First-principles data

r2SCAN+rVV10 run on Ru(SO₄)₂ (C2/m) finished: calculated least direct gap = 1.23 eV
DFT-HSE06 run on Bi₂ZnPtO₆ (P2₁/c) finished: electronic permittivity = 6.46, refractive index = 2.54, birefringence = 0.232, reflectance below the gap = 0.189, electronic polarisability = 19.5 Å³ per formula unit